First-principles data

compound, system, method, remark, result
an extra Ag atom in hydrogenated amorphous silicon nitride (SiN:H) with 20% H, "charge +1, mean over cells", RPA on r2SCAN's orbitals, not checked against measurements; the glass is a bond-switching model; the guest binds to a flaw of the glass in some cells; from 1 of 4 cells, "change in the 10 Å migration barrier from the lowest site, relative to r2SCAN 0.10 eV"
HCHO on Mo(110) with 12.5 preadsorbed CO per nm², simulation cell of 1.12 nm² in the surface plane, RPBE//rev-vdW-DF2, the same calculation in rev-vdW-DF2 missed its lab check on clean surfaces, adsorption energy E_ads (negative = bound) 0.71 eV; ΔΔE_ads vs. clean surface (positive = weaker binding) 2.27 eV
amorphous indium zinc oxide with an atomic In:Zn ratio of 5:1, "Zn atom (bonded to 5 O; to 4 O without the defect; 3.35 Å from the defect) at an O vacancy holding two H (charge 0; as two H on metals; the missing O was bonded to 3 In; nearest metals In at 1.8 Å, In at 2.2 Å, In at 2.3 Å, In at 3.1 Å and In at 3.3 Å)", HSE06 on r2SCAN geometries, such values missed their lab check; a learned potential made the glass; includes a lasting rearrangement of the glass, zinc-67 quadrupolar coupling C_Q 18.7 MHz
hydroxylated (101) face of α-cristobalite SiO2 with 4.9 OH nm⁻² present as single silanols, "band of the antisymmetric C-H stretch of CH3 bonded to Si (6 modes per cell) at the reacting site before the step O-SiMe3* + HfCl4 → O-HfCl3* + SiMe3Cl (earlier: SiMe3(NMe2) binds at O-H and loses NMe2 as HNMe2), lateral cell size 1.6 nm²", DFT (PBEsol), -, average length of the bonds undergoing the stretching vibration 1.104 Å
reaction Ti(N(CH3)2)Cl2* → Ti(N(CH3)2)Cl* + Cl* on Si/Ti-terminated C54-TiSi2(131) (axes a < b < c), -, r2SCAN+rVV10//rev-vdW-DF2, this method puts whole depositions too far uphill, "surface reaction energy ΔE, each adsorbate in its own cell 0.06 eV"
one Si atom on free-standing graphene with a trivacancy, -, RPBE-D3(0) on r2SCAN+rVV10 geometries, "r2SCAN+rVV10 missed the one such barrier measured; bonds of the sheet break open; the top is no saddle, but the path's highest minimum; only between two bound sites, not for getting free; leaving the opening costs more; partly strain, at r2SCAN+rVV10's lattice constant", energy barrier from its landing spot through the sheet to the opposite side 0.00 eV
"threefold-coordinated Ge atom with one dangling bond and three Ge neighbours, near the interface between GeO2 and Ge(111)", "1.0 Å into the Ge from interface 1, total charge 0, reaction: Ge• + H2 → Ge-H + H", DFT (r2SCAN), "one path at one site in one model; the released atom ends up bonded, not free; may include a change elsewhere in the stack; not checked against measurements", "transition-state energy relative to the isolated neutral dangling bond and gas-phase H2 1.38 eV; FS energy referenced to the separated reactants, neutral dangling bond and gas-phase H2 0.51 eV"
(100)-oriented Si0.5Ge0.5 with a 2×1 surface whose dimer atoms each carry one H, "etch step F2(g) → F (on the site's neighbour Si) + F (on the site's own Si), with the surface's Si-Si (the named bond) parted (the first reaction of F2 near the Si-Si back bond of (*GeH)(*Si)2SiH), near the site: one Si that starts bonded to Si at 2.35, Si at 2.36, Si at 2.40 and Ge at 2.41 Å, 1.22 nm² cell", HSE06-D3(BJ)//r2SCAN+rVV10 with a ωB97M-V cluster correction, not checked against measurements; one random arrangement of the alloy, ΔE_rxn from isolated reactants to product -7.17 eV